DFT results

Calculations on Al4 As4 Se1 Zn1 (R3m) with DFT-HSE06 yield a total magnetic moment per atom of 0.00 Bohr magnetons per atom.